crystal & symmetry & case & theory & result & lab value \\
\hline
CaPdIn2 & Cmcm & - & r2SCAN meta-GGA & mass density 6.87 g/cm^3; formation energy ΔEcp relative to the most competing phases -42 meV atom⁻¹; E_coh per atom 3.46 eV per atom; density of states at the Fermi energy 0.39 per eV per atom & - \\
Nb2BN & R-3m & - & r2SCAN meta-GGA & mass density 7.72 g/cm^3; formation energy ΔEcp relative to the most competing phases 204 meV atom⁻¹; E_coh per atom 6.83 eV per atom; density of states at the Fermi energy 0.40 per eV per atom & Nb2BN (orthorhombic, Cmcm): density = 7.85 g/cm³ (powder, X-ray density, nitrogen-deficient Nb2BN(1-x), X-ray diffraction) \\
RuSi4P4 & P1 & - & r²SCAN+rVV10 & mass density 3.72 g/cm^3; formation energy ΔEcp relative to the most competing phases -85 meV atom⁻¹; E_coh per atom 4.88 eV per atom & - \\
TlPbOF & Pmn2_1 & - & r²SCAN+rVV10 & mass density 8.74 g/cm^3; E_coh per atom 3.85 eV per atom & - \\
CsPd2As2 & C2/m & - & r²SCAN+rVV10 & mass density 6.35 g/cm^3; formation energy ΔEcp relative to the most competing phases -34 meV atom⁻¹; E_coh per atom 3.71 eV per atom; density of states at the Fermi energy 0.28 per eV per atom & - \\
ordered Ba0.5Sr0.5AuSi & P-6m2 & - & r2SCAN meta-GGA & mass density 7.24 g/cm^3; E_coh per atom 4.02 eV per atom; density of states at the Fermi energy 0.537 per eV per atom & - \\
LuTi2O5Cl & Cm & - & r2SCAN meta-GGA & mass density 5.41 g/cm^3; formation energy ΔEcp relative to the most competing phases 23 meV atom⁻¹ & - \\
CaCN2 & R-3m & - & rev-vdW-DF2 & mass density 2.31 g/cm^3; formation energy ΔEcp relative to the most competing phases -411 meV atom⁻¹ & density = 2.29 g/cm³ (trigonal, 293 K) \\
KBaBiTe & P2_1/m & - & r²SCAN+rVV10 & mass density 5.54 g/cm^3; formation energy ΔEcp relative to the most competing phases 131 meV atom⁻¹; E_coh per atom 3.21 eV per atom; density of states at the Fermi energy 0.09 per eV per atom & - \\
LuScAl2O6 & P31m & non-spin-polarized & r2SCAN meta-GGA & mass density 5.74 g/cm^3; E_coh per atom 6.81 eV per atom & - \\
lead(II) bromide & Fm-3m & - & r2SCAN meta-GGA & mass density 6.09 g/cm^3; formation energy ΔEcp relative to the most competing phases 40 meV atom⁻¹; E_coh per atom 2.86 eV per atom & PbBr2 (Pnma): density = 6.667 g/cm³, cohesive energy = 2.4 eV per atom \\
K2TiH6 & Fm-3m & - & r2SCAN meta-GGA & mass density 1.45 g/cm^3; formation energy ΔEcp relative to the most competing phases 205 meV atom⁻¹; E_coh per atom 2.37 eV per atom & - \\